Task: estimate the hybrid DFT (HSE06) result for the S-S pair (S$_\text{O}$–S$_\text{O}$) in beta-gallium sesquioxide (No. 12) (charge +1, spin 1/2, on the O site with 3 Ga at a mean 1.91 Å and the O site with 3 Ga at a mean 1.91 Å, about Ci symmetry, nucleus: O with 3 Ga at 1.84 to 1.93 Å, 3.15 Å from the atom with the most spin, mean of 2 alike) (remark: this charge is never the stable one).
Answer: isotropic ¹⁷O HFCC -22.6 MHz, ¹⁷O anisotropic HFCC A$_{aniso}$ (A∥ = A$_{iso}$ + 2A_aniso) -4.32 MHz, ¹⁷O quadrupolar coupling constant C$_Q$ 6.86 MHz, EFG asymmetry (V$_{xx}$ − V$_{yy}$)/V$_{zz}$ 0.11, spin density integrated over the atom's Voronoi cell 0.029 electrons and integrated s spin density inside the atomic PAW sphere 0.003 electrons

Q: What does hybrid DFT (HSE06) give for the vacancy-La pair (V$_\text{O}$–La$_\text{Hf}$) in hafnium(IV) silicate (No. 141) (charge -2, spin 1/2, about Cs symmetry, nucleus: O with 1 Si at 1.70 Å and 2 Hf at 2.09 to 2.28 Å, 2.28 Å from the atom with the most spin)?
A: The isotropic ¹⁷O HFCC is 14.4 MHz, the ¹⁷O anisotropic HFCC A$_{aniso}$ (A∥ = A$_{iso}$ + 2A_aniso) is 0.80 MHz, the ¹⁷O quadrupolar coupling constant C$_Q$ is -2.46 MHz, the EFG asymmetry (V$_{xx}$ − V$_{yy}$)/V$_{zz}$ is 0.68, the spin density integrated over the atom's Voronoi cell is 0.006 electrons and the integrated s spin density inside the atomic PAW sphere is -0.002 electrons.

Q: What does PBEsol on HSE06 geometries give for the La-La pair (La$_\text{Al}$–La$_\text{Al}$) in alpha-aluminum(III) oxide (charge +1, spin 1/2, about C1 symmetry, nucleus: O with 3 Al at 1.87 to 1.97 Å and 1 La at 2.64 Å, with the most spin)?
A: The isotropic ¹⁷O HFCC is -33.4 MHz, the ¹⁷O anisotropic HFCC A$_{aniso}$ (A∥ = A$_{iso}$ + 2A_aniso) is -60.2 MHz, the ¹⁷O quadrupolar coupling constant C$_Q$ is -4.70 MHz and the spin density integrated over the atom's Voronoi cell is 0.379 electrons.

Q: What does r2SCAN on HSE06 geometries give for Au on Ti's site in tetragonal SrTiO3 (I4/mcm) (charge -2, spin 1/2, about C1 symmetry, nucleus: O with 1 Ti at 1.84 Å, 1 Au at 2.10 Å and 4 Sr at 2.59 to 2.97 Å, 2.1 Å from the atom with the most spin, mean of 4 alike) (remark: this charge is never the stable one; some of the distortion may be the host's own; in a test radical the isotropic part was over 25% off the all-electron value)?
A: The isotropic ¹⁷O HFCC is -79.3 MHz and the ¹⁷O anisotropic HFCC A$_{aniso}$ (A∥ = A$_{iso}$ + 2A_aniso) is -14.4 MHz.

Task: estimate the PBEsol on HSE06 geometries result for the Sc-In pair (Sc$_\text{Hf}$–In$_\text{Hf}$) in baddeleyite-type hafnium(IV) oxide (charge -1, spin 1/2, about C1 symmetry, nucleus: O with 2 Hf at 2.02 to 2.09 Å and 1 In at 2.10 Å, 2.67 Å from the atom with the most spin) (remark: a lower, rearranged state exists).
Answer: isotropic ¹⁷O HFCC -4.79 MHz, ¹⁷O anisotropic HFCC A$_{aniso}$ (A∥ = A$_{iso}$ + 2A_aniso) -5.59 MHz, ¹⁷O quadrupolar coupling constant C$_Q$ -2.17 MHz and spin density integrated over the atom's Voronoi cell 0.034 electrons

Q: What does r2SCAN on HSE06 geometries give for a Tc dopant on a Sn site in rutile tin(IV) oxide (No. 136) (charge +1, spin 1, about C2h symmetry, nucleus: O with 1 Tc at 1.95 Å and 2 Sn at 2.14 Å, 1.95 Å from the atom with the most spin, mean of 2 alike) (remark: in a test radical the isotropic part was over 25% off the all-electron value)?
A: The isotropic ¹⁷O HFCC is 0.97 MHz and the ¹⁷O anisotropic HFCC A$_{aniso}$ (A∥ = A$_{iso}$ + 2A_aniso) is -3.15 MHz.

Task: estimate the hybrid DFT (HSE06) result for the B-B pair (B$_\text{Mg}$–B$_\text{Mg}$) in B1 magnesium monoxide (charge -1, spin 1/2, about C2v symmetry, nucleus: O with 5 Mg at 1.91 to 2.06 Å, 2.54 Å from the atom with the most spin, mean of 2 alike).
Answer: isotropic ¹⁷O HFCC -103 MHz, ¹⁷O anisotropic HFCC A$_{aniso}$ (A∥ = A$_{iso}$ + 2A_aniso) -12.2 MHz, ¹⁷O quadrupolar coupling constant C$_Q$ 2.24 MHz, EFG asymmetry (V$_{xx}$ − V$_{yy}$)/V$_{zz}$ 0.35, spin density integrated over the atom's Voronoi cell 0.081 electrons and integrated s spin density inside the atomic PAW sphere 0.011 electrons

Q: What does DD-PBE0 on HSE06 geometries give for the N-Hf pair (N$_\text{O}$–Hf$_\text{Y}$) in bixbyite yttrium sesquioxide (charge +1, spin 1/2, on the Y site with 6 O at a mean 2.28 Å, about C1 symmetry, nucleus: O with 4 Y at 2.24 to 2.32 Å, 3.04 Å from the atom with the most spin)?
A: The isotropic ¹⁷O HFCC is -2.22 MHz, the ¹⁷O anisotropic HFCC A$_{aniso}$ (A∥ = A$_{iso}$ + 2A_aniso) is -2.10 MHz, the ¹⁷O quadrupolar coupling constant C$_Q$ is -0.70 MHz and the spin density integrated over the atom's Voronoi cell is 0.011 electrons.

Q: What does DD-PBE0 on HSE06 geometries give for Mo on Zr's site in monoclinic ZrO2 (P21/c) (charge +1, spin 1/2, about C1 symmetry, nucleus: O with 3 Zr at 2.17 to 2.29 Å, 1 Mo at 2.19 Å and 1 O at 2.43 Å, 2.19 Å from the atom with the most spin)?
A: The isotropic ¹⁷O HFCC is 1.66 MHz, the ¹⁷O anisotropic HFCC A$_{aniso}$ (A∥ = A$_{iso}$ + 2A_aniso) is -2.38 MHz, the ¹⁷O quadrupolar coupling constant C$_Q$ is -1.99 MHz and the spin density integrated over the atom's Voronoi cell is 0.008 electrons.

Q: What does hybrid DFT (HSE06) give for Bi on In's site in bixbyite In2O3 (Ia-3) (charge +1, spin 1/2, on the In site with 6 O at a mean 2.19 Å, about C2 symmetry, nucleus: O with 3 In at 2.16 to 2.25 Å and 1 Bi at 2.25 Å, 2.25 Å from the atom with the most spin, mean of 2 alike)?
A: The isotropic ¹⁷O HFCC is -40.6 MHz, the ¹⁷O anisotropic HFCC A$_{aniso}$ (A∥ = A$_{iso}$ + 2A_aniso) is -19.3 MHz, the ¹⁷O quadrupolar coupling constant C$_Q$ is 0.68 MHz, the EFG asymmetry (V$_{xx}$ − V$_{yy}$)/V$_{zz}$ is 0.72, the spin density integrated over the atom's Voronoi cell is 0.113 electrons and the integrated s spin density inside the atomic PAW sphere is 0.005 electrons.

Task: estimate the PBEsol on HSE06 geometries result for the B-B pair (B$_\text{Si}$–B$_\text{Si}$) in sinoite (disilicon dinitride oxide) (charge -1, spin 1/2, about C1 symmetry, nucleus: O with 2 Si at 1.62 to 1.63 Å, 2.82 Å from the atom with the most spin).
Answer: isotropic ¹⁷O HFCC -2.56 MHz, ¹⁷O anisotropic HFCC A$_{aniso}$ (A∥ = A$_{iso}$ + 2A_aniso) -3.46 MHz, ¹⁷O quadrupolar coupling constant C$_Q$ -5.14 MHz and spin density integrated over the atom's Voronoi cell 0.019 electrons

Q: What does PBEsol on HSE06 geometries give for the O-Si pair (O$_\text{i}$–Si$_\text{C}$) in 4H-carborundum (4H polytype, charge +1, spin 1/2, on the quasi-cubic site of C, about C1 symmetry, nucleus: O with 3 Si at 1.63 to 1.96 Å, part of the defect, 1.63 Å from the atom with the most spin) (remark: this charge is never the stable one)?
A: The isotropic ¹⁷O HFCC is -58.9 MHz, the ¹⁷O anisotropic HFCC A$_{aniso}$ (A∥ = A$_{iso}$ + 2A_aniso) is -10.4 MHz, the ¹⁷O quadrupolar coupling constant C$_Q$ is 5.12 MHz and the spin density integrated over the atom's Voronoi cell is 0.072 electrons.

Q: What does hybrid DFT (HSE06) give for the Li-B pair (Li$_\text{i}$–B$_\text{Si}$) in α-quartz silicon(IV) oxide (No. 154) (charge -1, spin 1/2, about C1 symmetry, nucleus: O with 2 Si at 1.60 to 1.70 Å, 1.7 Å from the atom with the most spin) (remark: this charge is never the stable one)?
A: The isotropic ¹⁷O HFCC is -128 MHz, the ¹⁷O anisotropic HFCC A$_{aniso}$ (A∥ = A$_{iso}$ + 2A_aniso) is -20.6 MHz, the ¹⁷O quadrupolar coupling constant C$_Q$ is -4.47 MHz, the EFG asymmetry (V$_{xx}$ − V$_{yy}$)/V$_{zz}$ is 0.55, the spin density integrated over the atom's Voronoi cell is 0.144 electrons and the integrated s spin density inside the atomic PAW sphere is 0.014 electrons.

Q: What does DD-PBE0 on HSE06 geometries give for a Rh dopant on a Hf site in hafnium zirconate (No. 7) (polar orthorhombic phase, Hf and Zr in alternate (001) planes, charge -2, spin 1/2, about C1 symmetry, nucleus: O with 2 Zr at 2.14 to 2.22 Å, 1 Rh at 2.15 Å and 1 Hf at 2.22 Å, 2.15 Å from the atom with the most spin)?
A: The isotropic ¹⁷O HFCC is -9.05 MHz, the ¹⁷O anisotropic HFCC A$_{aniso}$ (A∥ = A$_{iso}$ + 2A_aniso) is -1.34 MHz, the ¹⁷O quadrupolar coupling constant C$_Q$ is -1.81 MHz and the spin density integrated over the atom's Voronoi cell is 0.005 electrons.

Task: estimate the hybrid DFT (HSE06) result for W on Ti's site in rutile TiO2 (P42/mnm) (charge 0, spin 1, about Cs symmetry, nucleus: O with 2 Ti at 1.95 to 2.00 Å and 1 W at 1.99 Å, 4.6 Å from the atom with the most spin, mean of 2 alike).
Answer: isotropic ¹⁷O HFCC 1.54 MHz, ¹⁷O anisotropic HFCC A$_{aniso}$ (A∥ = A$_{iso}$ + 2A_aniso) -3.13 MHz, spin density integrated over the atom's Voronoi cell 0.044 electrons and PAW-sphere p spin population of the atom 0.011 electrons

Q: What does hybrid DFT (HSE06) give for a Ti dopant on a La site in A-lanthanum sesquioxide (charge 0, spin 1/2, about Cs symmetry, nucleus: O with 5 La at 2.45 to 2.80 Å, 3.35 Å from the atom with the most spin)?
A: The isotropic ¹⁷O HFCC is -1.62 MHz, the ¹⁷O anisotropic HFCC A$_{aniso}$ (A∥ = A$_{iso}$ + 2A_aniso) is -0.37 MHz, the ¹⁷O quadrupolar coupling constant C$_Q$ is 0.95 MHz, the EFG asymmetry (V$_{xx}$ − V$_{yy}$)/V$_{zz}$ is 0.17 and the spin density integrated over the atom's Voronoi cell is 0.003 electrons.